Calculated properties

We ran hybrid DFT (HSE06) on SnSiO3 (space group No. 148) and found that its computed band gap is 2.34 eV. We ran DFT (r2SCAN) on ScRhGa (space group P-62m) and found that its nearest neighbours (Rh–Ga) is 2.56 Å and its nearest neighbours (Sc–Rh) is 2.78 Å. When NdNiSn (space group No. 62) is calculated with DFT (r2SCAN), the nearest neighbours (Ni–Sn) is 2.64 Å and the nearest neighbours (Nd–Ni) is 3.04 Å. We ran DFT (r2SCAN) on LaCu2InSn (space group No. 129) and found that its electrons per atom (filled shells, In 5s) is 1.2, its band centre from the Fermi level (filled shells, In 5s) is -5.66 eV, its electrons per atom (filled shells, In 5p) is 2.3, its band centre from the Fermi level (filled shells, In 5p) is -2.63 eV, its electrons per atom (filled shells, Sn 5s) is 1.4 and its band centre from the Fermi level (filled shells, Sn 5s) is -7.67 eV.